A missing silicon atom in RuSi [Pm3̄m, no. 221] was studied in PBEsol + dilute-defect thermodynamics (remark: the same calculation in r2SCAN missed its lab check on diffusion in compounds), where its effective defect formation energy E_f,eff from the local Arrhenius slope of concentration at 300 °C, stoichiometric compound equals 0.84 eV, its effective formation energy at 300 °C with 0.2 at.% excess Ru equals 0.00 eV and its effective formation energy at 300 °C with 0.2 at.% excess Si equals 1.68 eV. A missing magnesium atom in periclase (MgO) (charge -1, spin 1/2, about C4v symmetry, nucleus: Mg with 6 O at 2.01 to 2.22 Å, 2.22 Å from the atom with the most spin) was studied in hybrid DFT (HSE06) (remark: HSE06, which gave the structure, may spread the hole too far; the isotropic part lacks core polarization), where its isotropic HFCC of magnesium-25 equals 5.49 MHz and its anisotropic ²⁵Mg hyperfine coupling constant b (A∥ = a + 2b) equals -0.85 MHz. Within LAK on r²SCAN geometries, an O atom (bonded to 2 In and 2 Zn at 1.91 to 2.33 Å) in amorphous InGaZnO₄ (a-InGaZnO₄) (defect-free quenched configuration #5) (remark: such values missed their lab check; a learned potential made the glass) is found to have a C_Q (e²qQ/h) of ¹⁷O of -2.72 MHz. the reactant-complex minimum on the gas-phase potential energy surface for C₆H₅NH₂ + SiCl(OSiH₃)₃ → HCl + Si(OSiH₃)₃(NHC₆H₅) (singlet; second reactant: a molecular model of a chloride; surface modeled: silica) was studied in ωB97M-V//ωB97X-D3(BJ) (remark: not checked against measurements), where its H(298 K) − ΣH(free reactants, 298 K) equals -29.8 kJ mol⁻¹. The reaction MoCl5 → MoCl4* + Cl* at a full inhibitor layer of butylphosphonic acid (bound by BuPO3H2 → PC4H10O3* + ½ H2; 5.9 per nm²), less one molecule per cell, on bare molybdenum(110) (surface cell area 1.54 nm², p = 10 Pa) was studied in transition-state theory on r²SCAN+rVV10 (remark: not checked against measurements; an unconfirmed saddle; each molecule is taken to wait as the bound ion; the adsorbed precursor is ionized, so this holds only at about one per cell; the inhibitors move aside, over an unknown barrier; the reference layer relaxed to a lower form; with estimated vibrations), where its E_a(from adsorbed state, 400 °C) in the Arrhenius rate law equals 1.42 eV, its log10 of the pre-exponential factor for the reaction from the adsorbed state in s⁻¹ at 400 °C equals 12.0, its decadic logarithm of the rate coefficient in s⁻¹ for reaction out of the adsorbed state at 400 °C equals 1.3 and its log10 of the site-normalized forward reaction rate in s⁻¹ at 400 °C, treating the reaction as irreversible equals 1.3. Within transition-state theory with Eckart tunneling on ωB97M-V//ωB97X-D3(BJ), the gas-phase ligand exchange TiCpCl3 + Si2H6 → TiHCpCl2 + SiH3SiH2Cl (remark: not checked against measurements) is found to have a log10 of the high-pressure-limit rate constant (cm³ molecule⁻¹ s⁻¹) at 100 °C of -31.1, a log10 of the high-pressure-limit rate constant (cm³ molecule⁻¹ s⁻¹) at 200 °C of -27.8, a log10 of the high-pressure-limit rate constant (cm³ molecule⁻¹ s⁻¹) at 300 °C of -25.7 and a log10 of the high-pressure-limit rate constant (cm³ molecule⁻¹ s⁻¹) at 400 °C of -24.2. Within DFT (r2SCAN), W on Zr's site in monoclinic ZrO2 [P21/c] (net spin 0 μB at charge +2 and 1 μB at charge +1) (remark: the host also self-traps holes; such values missed their lab check) is found to have a PL band width W(0 K) for hole capture by the +1 state of 0.52 eV. Ti₂CdC MAX phase (r2SCAN-optimized geometry) was studied in HSE06 + Boltzmann transport with a constant mean free path (remark: the same calculation in r2SCAN missed its lab check; so anisotropic that a polycrystal's value can lie far from the mean), where its effective carrier density derived from the magnitude of the averaged Hall coefficient at 295 K equals 1.24 ×10²² cm⁻³ and its 295 K Hall mobility per nm of MFP equals 3.45 cm2/V·s. Within harmonic transition-state theory on RPBE//rev-vdW-DF2, the dissociation of adsorbed SiCl₃N(CH₃)₂ into adsorbed SiCl₂N(CH₃)₂ and adsorbed Cl on the Si-terminated (021) surface of C49-TiSi₂ (indexed with a < c < b) (remark: the reactant is unbound in this method, so this means little) is found to have a log10 of the forward rate coefficient in s⁻¹ at 200 °C of -0.1, a log10 of the forward rate coefficient in s⁻¹ at 300 °C of 1.9 and a log10 of the forward rate coefficient in s⁻¹ at 400 °C of 3.4. Within r²SCAN ΔSCF on HSE06 geometries, an O atom (bonded to 2 Si at 1.61 to 1.62 Å with an angle of 144°; 4.7 Å from the defect's centre; 3.2 Å into the amorphous SiO2 from the interface at the Si face (0001) of 4H-SiC) at an O vacancy (charge 0; 5.4 Å into the amorphous SiO2 from the interface at the Si face (0001) of 4H-SiC) in a stack of nitrided SiO2 on the polar faces of 4H-SiC (remark: atoms' shifts narrowly missed their lab check; one small model of the interface) is found to have a ΔBE (O 1s, same atom, with defect minus without) of 0.00 eV. Within transition-state theory on r²SCAN+rVV10, MoO2Cl2 adsorbed on a full inhibitor layer of aniline (bound by aniline + OH* → C6H6N* + H2O; 2.7 per nm²) on amorphous TiO₂ surface bearing 4.1 OH groups per nm² (surface cell area 1.46 nm², p = 10 Pa) (remark: not checked against measurements; one patch of a glass that a learned potential made; with estimated vibrations) is found to have a log10 of the equilibrium fractional coverage by the intact molecule at 400 °C, ignoring reactions of -2.5. Within DLPNO-CCSD(T)/CBS//B3LYP-D4 plus ωB97M-V/SMD solvation, the wet-etch reaction in which NH₃ in water breaks the Si-Si bond of silicon modeled as a SiH(SiH₃)₂-SiH₃ cluster (extra explicit waters: 3, etchant: 1 M, mechanism: direct (no adduct), path: alternative to the lowest found) (remark: this method missed its lab check; rough, as a constrained structure stands in for a saddle) is found to have an activation free energy at 25 °C (largest rise from the reactants or any earlier minimum) of 174.8 kJ mol⁻¹. Within r²SCAN with HSE06 band edges, nitrogen at an interstitial site in cuprite (Cu₂O) (remark: a lower state may be missing; spin-orbit coupling matters here, and is left out; the carriers probably lie mostly on the host's atoms) is found to have an E(+1/0) - E_VBM of 0.95 eV, an E_CBM - E(+1/0) of 1.08 eV, an E(0/−1) - E_VBM of 1.36 eV and an E_CBM - E(0/−1) of 0.67 eV. An inhibitor layer of imidazole (bound by imidazole → imidazole*) on amorphous Al₂O₃ surface bearing 7.2 OH groups per nm² (surface cell area 1.11 nm²) was studied in HSE06-D3(BJ)//r²SCAN+rVV10 (remark: r2SCAN+rVV10 missed its lab check on layers' densities and losses; one more molecule would fit; one patch of a glass that a learned potential made; the slab has a lower form), where its areal density at saturation (limit: no sites left, or further molecules bound more than 0.5 eV less strongly than the first) equals 1.8 molecules per nm². A boron-on-nitrogen substitution in alpha-GaN (BTE-RTA, T = 300 K, n_def = 1 × 10^20 cm^-3, charge q = +4, B relaxed into a vacancy–B_i-like complex, phonon–electron scattering omitted) was studied in HSE06 (partly with r²SCAN force constants) + T-matrix and Boltzmann transport (remark: the same calculation in r2SCAN missed its lab check on dopants that give free carriers; the defect's scattering is probably a little low; from a small supercell, whose images affect the defect strongly; the force constants are rough), where its phonon frequency at 50% cumulative lattice thermal conductivity equals 1.4 THz and its phonon MFP Λ at κ_cum/κ_L = 50% equals 1700 nm. the (312) twin boundary in θ-CuAl2 was studied in RPBE (remark: not checked against measurements; the cut leaves faces that lie above the crystal's plain ones), where its interfacial work of separation equals 1.88 J/m². Within B3LYP-D4/C-PCM, the first transition state in the aqueous cleavage of the Zr-N bond of ZrF3-NHZr(OH)3 (a cluster model of the oxidised surface of a nitride of Zr) by HF2⁻ (3 further explicit waters, etchant at 1 mol/L, a path on which the metal first binds the new group; at this point: Zr-F forms) is found to have a Zr–N(leaving group) distance of 2.265 Å, an imaginary frequency magnitude of 85 cm-1, a forming Zr–F bond distance of 3.341 Å and an angle θ between the incipient bond and the bond to the leaving group (LG) of 81 deg. Within DFT (r2SCAN), an O vacancy with added H near the interface of amorphous Al2O3 on bixbyite In2O3(001) (0.0 Å into the bixbyite In2O3 from interface 1) (remark: one site in one model; the passivant doesn't stay bonded at the defect; a nearby site is lower; a lower state of another sort isn't counted; not checked against measurements) is found to have an energy of the passivation reaction (products minus reactants), with the atomic chemical potential set by H₂ molecules and E_F at the centre of the gap of bixbyite In₂O₃ of -0.91 eV. Within DFT (r2SCAN), Mg-doped InP (F-43m, 3.1×10²⁰ cm⁻³, 1.56% of In sites substituted) (periodically repeated neutral impurity, at the pure host's r2SCAN+rVV10 lattice constants, SOC not included) (remark: the same calculation in HSE06 missed its lab check) is found to have a computed dopant-induced band-gap change ΔE_g between host-derived band edges of 0.019 eV. A Zn atom (bonded to 5 O at 2.03 to 2.15 Å) in amorphous InGaZnO_x (In/Ga/Zn molar ratio 3/1/1) (defect-free quenched configuration #1) was studied in r²SCAN with semicore states (remark: such values missed their lab check; a learned potential made the glass), where its ⁶⁷Zn quadrupolar coupling constant C_Q equals 19.4 MHz. the gas-phase dissociative electron attachment e⁻ + MoO2(acac) → MoO(acac) + O⁻ (acac: acetylacetonato) was studied in r²SCAN-D4//ωB97X-D3(BJ) (remark: not checked against measurements; a ground state's spin is unsure), where its thermochemical threshold at 0 K equals 5.20 eV. An In atom (bonded to 7 O at 2.08 to 2.48 Å; 4.8 Å into the amorphous In3GaZn2O8 from the interface) in a stack of bilayer of a-HfO₂ on top of a-In₃GaZn₂O₈ was studied in r²SCAN ΔSCF on HSE06 geometries (remark: atoms' shifts narrowly missed their lab check; one small model of the interface), where its In 3d binding energy shift relative to the average inside the amorphous In₃GaZn₂O₈ equals -0.36 eV. Within rev-vdW-DF2, Mo(NH2)Br4 adsorbed on Mo/N-terminated β-Mo2N(001) (remark: this method missed its lab check) is found to have a formation energy relative to Mo(s), HBr(g), NH₃(g) and H₂(g) of -7.61 eV. Within rev-vdW-DF2//r²SCAN+rVV10, a full inhibitor layer of hexamethyldisilazane (bound by SiMe3(NHSiMe3) → Si2C6H18N* + ½ H2) on bare tungsten(110) (in-plane cell area 1.48 nm², areal density of 2.0 molecules/nm²) (remark: r2SCAN+rVV10 missed its lab check on layers' densities and losses; a molecule has in effect broken; other bonds change too) is found to have a reaction energy for reinstating the most weakly bound molecule in the layer of -1.04 eV. Tricarbonyl(trimethylenemethane)ruthenium adsorbed on a full inhibitor layer of octylphosphonic acid (bound by OctPO3H2 + OH* → PC8H18O3* + H2O; 0.7 per nm²) on methylated amorphous SiO₂ as a model for SiOCH, with 2.8 Si–CH₃ nm⁻² and 1.4 OH nm⁻² (surface cell area 1.45 nm²) was studied in ωB97M-V//r²SCAN+rVV10 (remark: not checked against measurements; one patch of a glass that a learned potential made; the slab may have a lower form), where its molecular adsorption energy (negative if bound) equals -0.70 eV. The reaction hexyne → C6H10* (in which its C bonds to the surface's O; hexyne = 3-hexyne) on OH-terminated a-MoO₃ (4.1 OH/nm²) as a model for molybdenum native oxide (surface cell area 1.46 nm²) was studied in rev-vdW-DF2//r²SCAN+rVV10 (remark: r2SCAN+rVV10 missed its lab check on barriers; one patch of a glass that a learned potential made; the path was followed in a higher electronic state), where its reaction barrier from the adsorbed state equals 0.95 eV and its energy of the transition state with respect to the separated reactants equals 0.45 eV. An O atom (neighbours Ga at 1.84 Å (which has 5 O), Ga at 1.85 Å (3 O), Zn at 2.04 Å (5 O); 3.24 Å from the defect) at an O vacancy (charge +1; the missing O was bonded to 3 Ga; nearest metals Ga at 1.6 Å, Ga at 2.7 Å, Ga at 2.8 Å, Ga at 3.1 Å and Ga at 3.4 Å) in a-Ga-Zn-O (cation ratio Ga:Zn = 5:1) was studied in HSE06 on r²SCAN geometries (remark: not checked against measurements; a learned potential made the glass; this form is never the stable one in HSE06), where its oxygen-17 isotropic hyperfine coupling (HFC) equals -63.1 MHz, its ¹⁷O hyperfine principal value (smallest in magnitude) equals -50.1 MHz, its ¹⁷O hyperfine principal value (intermediate in magnitude) equals -50.8 MHz and its principal ¹⁷O hyperfine coupling constant of largest magnitude equals -88.4 MHz. Within r²SCAN+rVV10, the reaction SiH2Cl2(g) + H* → SiH2Cl* + HCl(g) (exchange with a surface group; the two bonds swap partners) at a surface C atom at a step's edge on H-covered 4H-SiC(0001) with bilayer steps (2.62 nm² cell) is found to have a bond distance of the new Si-C bond in the product state of 1.90 Å. an O vacancy in amorphous In-Zn oxide (In:Zn = 1:5) (150-atom sample no. 3) was studied in DD-PBE0 (remark: a learned potential made the glass; not checked against measurements; corrected for the glass's own relaxation; a lower path may be missing), where its activation energy for long-range migration out of the deepest trap site, charge +2 equals 1.32 eV. Within r²SCAN+rVV10, a tetragonal BaTiO₃(001) thin film (space group P4mm) with rhodium (001) top and bottom electrodes shorted together (17 cation planes thick, ending in BaO, fcc Rh strained to fit the film, abrupt single-domain model, planes counted from the interface that the polarization points away from) (remark: not checked against measurements) is found to have a DOS(E_F) of cation plane 7 of 8e-07 per eV per cation, a DOS(E_F) of cation plane 8 of 6.1e-06 per eV per cation, a DOS(E_F) of cation plane 9 of 5.8e-08 per eV per cation, a DOS(E_F) of cation plane 10 of 3.6e-06 per eV per cation, a DOS(E_F) of cation plane 11 of 6.7e-08 per eV per cation and a DOS(E_F) of cation plane 12 of 4.2e-05 per eV per cation. Within DFT (r2SCAN), wurtzite-structure ZnO with an overall cation-site Mg fraction of 25% and the dopants filling adjacent cation layers along c in turn (no applied stress or strain, modeled with a Zn₃₆Mg₁₂O₄₈ cell) (remark: not checked against measurements) is found to have a unit-cell parameter a of 3.248 Å and a cell parameter c of 5.173 Å. gaseous Mo(MeCp) (name: (methylcyclopentadienyl)molybdenum) was studied in ωB97X-D3(BJ), where its Hirshfeld charge on Mo equals 0.18 e, its methylcyclopentadienyl ligand charge (Hirshfeld) equals -0.18 e, its Hirshfeld N_α − N_β for the Mo atom equals 4.63 and its Hirshfeld-partitioned spin population of the methylcyclopentadienide ligand equals 0.37.